Simulation summary

compound & space group & method & incompressibility [GPa] \\
\hline
InO4Ru & P2/c, #13 & r²SCAN & 188 \\
GePd4 & P-1, #2 & r²SCAN & 164 \\